First-principles data

With PBEsol ΔSCF on r2SCAN+rVV10 geometries, we obtain for a C atom (bonded to 3 H and N; one of 8 alike) of intact adsorbed Ti(NMe2)4 on hydroxylated monoclinic ZrO2(-111) surface (4.5 bridging OH/nm²) (θ = 0.75 nm⁻²) (remark: its lab check passed, but had no case like this; a bond of the surface opens) a binding energy Eb of the carbon 1s level with respect to the vacuum level of the surface without adsorbates (calibrated to one measured line) of 289.96 eV.

With PBEsol ΔSCF on r2SCAN+rVV10 geometries, we obtain for a C atom (in C4H10AlO; bonded to 3 H and Al) of the adsorbed product of the step O-H* + AlMe2(OiPr) → O-AlMe(OiPr)* + CH4 on hydroxyl-terminated monoclinic HfO2 (-111) (terminal OH: 2.3 nm⁻², bridging OH: 2.3 nm⁻², H2O: 2.3 nm⁻²) (θ = 0.76 nm⁻²) (remark: its lab check passed, but had no case like this; the product may have lower forms) a binding energy Eb of the carbon 1s level with respect to the vacuum level of the surface without adsorbates (calibrated to one measured line) of 288.70 eV.

With HSE06 ΔSCF on r2SCAN+rVV10 geometries, we obtain for a C atom (in C5HF6O2; bonded to O and 2 C; one of 2 alike) of reacted hexafluoroacetylacetone (enol) (split into C5HF6O2 (on Ti) and H (on O)) on pristine (110) facet of rutile-type TiO2 (θ = 0.87 nm⁻²) (remark: its lab check passed, but had no case like this; other products may be lower) a binding energy Eb of the carbon 1s level with respect to the vacuum level of the surface without adsorbates (calibrated to one measured line) of 293.48 eV.

With RPBE ΔSCF on r2SCAN+rVV10 geometries, we obtain for a C atom (bonded to H, O and 2 C; C-O 1.43 Å, C-C 1.51 to 1.52 Å; one of 3 alike) of intact adsorbed Hf(OiPr)4 on bare Ru(0001) (coverage 0.63 per nm²) (remark: its lab check passed, but had no case like this) a C 1s BE (vs. EF, one-point calibration to experiment) of 286.22 eV.